Within r2SCAN meta-GGA, Dy1 Na1 O6 Ti2 [P2₁/m] is found to have a high-frequency relative permittivity of 5.68, a min. optical phonon freq. (Γ point) of -110 1/cm and a highest zone-centre vibrational frequency including the LO shift of 812 1/cm.

I1 Mo1 S1 [F4̄3m] was studied in r2SCAN meta-GGA, where its high-frequency relative permittivity equals 8.50, its min. optical phonon freq. (Γ point) equals 87 1/cm, its highest zone-centre vibrational frequency including the LO shift equals 452 1/cm and its inverse effective dielectric constant (1/ε∞ − 1/ε_0) equals 0.0048.

Within r2SCAN meta-GGA, Ga3 Ir1 S2 Te1 [Cm] is found to have a high-frequency relative permittivity of 11.87.

B2 Li1 O6 Rb2 Sc1 [P3̄m1] was studied in HSE06 hybrid DFT, where its high-frequency relative permittivity equals 2.96, its min. optical phonon freq. (Γ point) equals -136 1/cm and its highest zone-centre vibrational frequency including the LO shift equals 1324 1/cm.

bismuth bromide [P2₁/c] was studied in r2SCAN meta-GGA, where its high-frequency relative permittivity equals 5.31.

F6 Li3 Lu1 [C2/m] was studied in r2SCAN meta-GGA, where its high-frequency relative permittivity equals 2.11.

Mg(IO3)2 [P21] was studied in HSE06 hybrid DFT, where its high-frequency relative permittivity equals 3.12, its min. optical phonon freq. (Γ point) equals 52 1/cm and its highest zone-centre vibrational frequency including the LO shift equals 886 1/cm.

Cd1 K1 Sc1 Te3 [Cmcm] was studied in r2SCAN meta-GGA, where its high-frequency relative permittivity equals 7.18, its wavenumber of the softest optical phonon equals 34 1/cm, its highest zone-centre vibrational frequency including the LO shift equals 230 1/cm, its maximum principal refractive index n_max equals 2.88 and its largest principal value of Z*(Sc) equals 5.03 e.

Within r2SCAN meta-GGA, Ba1 Bi1 La1 S3 Se1 [Pnma] is found to have a high-frequency relative permittivity of 7.56, a min. optical phonon freq. (Γ point) of 30 1/cm, a highest zone-centre vibrational frequency including the LO shift of 289 1/cm and a mean wavenumber of the polar vibrational modes of 60 1/cm.

Within r2SCAN meta-GGA, magnesium hexafluorosilicate [Imma] is found to have a high-frequency relative permittivity of 1.65.

Within r2SCAN meta-GGA, K1 Nb1 Se2 [P6̄m2] is found to have a high-frequency relative permittivity of 11.35.

Within r2SCAN meta-GGA, Cs1 F1 Nb2 O5 [Cc] is found to have a high-frequency relative permittivity of 4.17, a min. optical phonon freq. (Γ point) of 11 1/cm, a highest zone-centre vibrational frequency including the LO shift of 916 1/cm and a mean wavenumber of the polar vibrational modes of 14 1/cm.